First-principles data

Crystal	Space group	System	Theory	Result
monoclinic Sn2TeSe6	C2/m	Sb at the Te position (Sb_{Te})	r²SCAN+rVV10 with HSE06 band edges	zero-phonon line for electron capture in charge state 0 0.37 eV; Franck–Condon relaxation energy on electron trapping by the 0 charge state 0.17 eV
monoclinic IrSb2	P21/c	O at the Sb position (O_{Sb}), site 4e at 0.16 0.64 0.32, in the growth that favours it most	r²SCAN with HSE06 band edges	formation energy in the +1 charge state with the Fermi level at the valence band maximum 2.59 eV; formation energy in the 0 charge state with the Fermi level at the valence band maximum 3.06 eV; formation energy in the -1 charge state with the Fermi level at the valence band maximum 3.20 eV
monoclinic Cs3YP2O8	P21	interstitial H (H_{i})	DD-RSH-CAM	transition level (1+/1−) above E_v 6.11 eV; transition level (1+/1−) below E_c 2.71 eV
hexagonal InMg2(11-20)	P-62m	outermost layer Mg, subsurface 3 In and, on the other side, outermost layer 2 Mg, subsurface Mg	DFT-r2SCAN	surface energy averaged over both terminations 0.78 J m-2; directionally averaged mean tensile surface stress f 1.3 N/m